Computed values

uncoated Cu$_{2}$O(111) substrate, ordered monolayer of the alcohol C12H26O (R-OH → RO* + H*, R = dodecyl, H* on a surface anion), molecules packed at 3.23 per nm², 1 to a cell; rev-vdW-DF2 (remark: a non-stoichiometric surface may be more stable; protons moved, so the layer isn't quite the equation's product; includes a rearrangement of the surface); total number of gauche linkages in the tails 0 per cell; number of adsorbate–surface bonds averaged over the molecules 1 per molecule; molecule–substrate bond length d(O–Cu) 1.95 Å
uncoated TiN(100) substrate, ordered monolayer of the amine C12H27N (R-NH2 → RNH2*, R = dodecyl), molecules packed at 3.2 per nm², 2 to a cell; rev-vdW-DF2; total number of gauche linkages in the tails 0 per cell; number of adsorbate–surface bonds averaged over the molecules 1 per molecule; mean N_ads–Ti_surf bond length 2.31 Å